DFT results

Compound	Space group	Functional	Result
CsTlZnCl4	P21/m	r2SCAN+rVV10	mean Bader atomic volume of cesium 37.6 Å³; mean Bader atomic volume of thallium 30.1 Å³; mean Bader atomic volume of zinc 11.9 Å³; mean Bader atomic volume of chlorine 31.9 Å³
ScZr14Ti	Amm2	r2SCAN meta-GGA	mean Bader atomic volume of scandium 13.5 Å³; mean Bader atomic volume of zirconium 23.8 Å³; mean Bader atomic volume of titanium 22.5 Å³
LaMgRu	Cmce	r2SCAN meta-GGA	mean Bader atomic volume of lanthanum 26.2 Å³; mean Bader atomic volume of magnesium 9.4 Å³; mean Bader atomic volume of ruthenium 36.6 Å³
KCoTc2O8	P-3	r2SCAN+U	mean Bader atomic volume of potassium 19.5 Å³; mean Bader atomic volume of cobalt 8.8 Å³; mean Bader atomic volume of technetium 11.8 Å³; mean Bader atomic volume of oxygen 16.8 Å³
C3H7N3O4S	P21/c	r2SCAN+rVV10	mean Bader atomic volume of carbon 6.8 Å³; mean Bader atomic volume of hydrogen 4.7 Å³; mean Bader atomic volume of oxygen 16.2 Å³; mean Bader atomic volume of nitrogen 13.1 Å³; mean Bader atomic volume of sulfur 4.0 Å³
Co7Pt6	R-3m	r2SCAN meta-GGA	mean Bader atomic volume of cobalt 9.8 Å³; mean Bader atomic volume of platinum 16.8 Å³
Ca2Cu3In5	Cmc21	r2SCAN meta-GGA	mean Bader atomic volume of calcium 14.2 Å³; mean Bader atomic volume of copper 19.2 Å³; mean Bader atomic volume of indium 25.2 Å³
C5H4INO	Pna21	r2SCAN+rVV10	mean Bader atomic volume of carbon 10.4 Å³; mean Bader atomic volume of hydrogen 5.5 Å³; mean Bader atomic volume of oxygen 18.0 Å³; mean Bader atomic volume of nitrogen 14.7 Å³; mean Bader atomic volume of iodine 42.1 Å³